* monoclinic PmP₂O₆Br in C2/m, #12: r2SCAN+rVV10 formation energy from the elements -2.63 eV per atom
* cubic YMn₄Sn in F4̄3m, #216: r2SCAN formation energy from the elements -0.11 eV per atom
* triclinic SrCaPd₂O₅ in P1̄, #2: r2SCAN formation energy from the elements -1.71 eV per atom
* orthorhombic SrCrSnAs₂ in Pbcm, #57: r2SCAN+rVV10 formation energy from the elements -0.67 eV per atom
* Y2Mg2O5 in P21/m, no spin: r2SCAN+U formation energy from the elements -3.48 eV per atom
* tetragonal K₄Mg₂OsTaO₆F₆ in I4/mmm, #139: r2SCAN+rVV10 formation energy from the elements -2.92 eV per atom
* orthorhombic ScVSi₄ in Amm2, #38: r2SCAN formation energy from the elements -0.39 eV per atom
* orthorhombic Ca₄P₂Se in Pbam, #55: r2SCAN formation energy from the elements -1.51 eV per atom